## interphase-boundary diffusion of Pd along coincidence-matched Ru(0001)/Ti-terminated TiN(111), coincidence-site match of 16:13 surface cells, θ = 13.9°, TiN strain 0.3%, 0.3%
DFT (r2SCAN) results
remark: this method missed its lab check; an idealized interface
E(substitutional Pd) − E(most stable Pd state there): 0.00 eV
relative energy of the substitutional Pd–vacancy pair on Ru sites, referenced to the most stable Pd state there: 1.54 eV